## Ge2Si [C2/m], (010)-plane biaxial strain: +1%, cell clamped out of plane
PBEsol results
average nearest-neighbor distance: 2.418 Å
d_min(Si–first shell): 2.375 Å
longest Si bond length in the first coordination shell: 2.432 Å

## VMoS2Se2 [P-6m2], in the TaMoS2Se2 lattice
PBE+D3(BJ) results
average nearest-neighbor distance: 2.458 Å
mean distance d_avg of the 6 nearest atoms from the V site: 2.483 Å

## DyHf2Zr [Pmm2], under +4.5% shear between [010] and [100]
PBEsol results
average nearest-neighbor distance: 3.112 Å
d_min(Dy–first shell): 3.144 Å
longest Dy bond length in the first coordination shell: 3.259 Å

## Hf2S3O [P21], (001)-plane biaxial strain: +2.4%, cell clamped out of plane
PBE results
average nearest-neighbor distance: 2.310 Å
d_min(O–first shell): 2.114 Å
longest O bond length in the first coordination shell: 2.135 Å

## RbAu [Pm-3m], in the CsAu lattice
PBE results
average nearest-neighbor distance: 3.794 Å
mean distance d_avg of the 8 nearest atoms from the Rb site: 3.794 Å

## MgZn4S3Se2 [R3m], -2.4% biaxial strain in the (0001) plane, other dimensions held
PBEsol results
average nearest-neighbor distance: 2.322 Å
d_min(Zn–first shell): 2.291 Å
longest Zn bond length in the first coordination shell: 2.411 Å

## Pt3Cu [Pmmm], +2.4% [001] uniaxial strain, lateral dimensions fixed
PBE results
average nearest-neighbor distance: 2.744 Å
d_min(Pt–first shell): 2.729 Å
longest Pt bond length in the first coordination shell: 2.886 Å

## CoNi3B2 [Fmm2], +1.5% biaxial strain in the (001) plane, other dimensions held
PBE results
average nearest-neighbor distance: 2.141 Å
d_min(B–first shell): 2.132 Å
longest B bond length in the first coordination shell: 2.167 Å